HISS gives Al-site Zn (Zn_Al) in LaAg3Al2 (P6/mmm, hexagonal) (1 in 12) a density of states within about 0.4 eV of the Fermi level of 0.439 states/eV per atom.